| crystal | symmetry | theory | gravimetric heat capacity at constant volume (298 K) [J/(g K)] |
|---|---|---|---|
| LiAgGa2Te4 | I-4, tetragonal | r2SCAN+rVV10 | 0.247 |
| ZnInGaSe4 | I-4, tetragonal | r2SCAN+rVV10 | 0.293 |
| CsPrZnTe3 | Cmcm, orthorhombic | r2SCAN+rVV10 | 0.203 |
| SrMgGe | Pnma, orthorhombic | r²SCAN | 0.386 |
| NaSn2Cl5 | Pnnm, orthorhombic | r2SCAN+rVV10 | 0.438 |
| K4Be3O5 | C2/c, monoclinic | r²SCAN | 0.831 |
| Rb3PO4 | Pnma, orthorhombic | r²SCAN | 0.441 |
| SrFe3(PO4)3 | Imma, orthorhombic | r2SCAN+U | 0.592 |
| BaAl2SiS6 | P1, triclinic | r²SCAN | 0.513 |
| Sr5As2OS | P4/mmm | r2SCAN+rVV10 | 0.334 |
| Ca5Zr3F22 | P21212, orthorhombic | r²SCAN | 0.709 |
| Rb2AuBi | Cmcm, orthorhombic | r2SCAN+rVV10 | 0.171 |